(101) surface of α-cristobalite SiO₂ with 4.9 Q³ silanols/nm², band of the antisymmetric deformation of CH3 bonded to C (2 modes per cell) at the reacting site after the step O-H* + SiMe3(OEt) → O-SiMe2(OEt)* + CH4, 1.6 nm² cell / DFT-PBEsol (remark: such values missed their lab check in r2SCAN+rVV10; the product may have lower forms) / intensity-weighted band center in the harmonic approximation: 1413 1/cm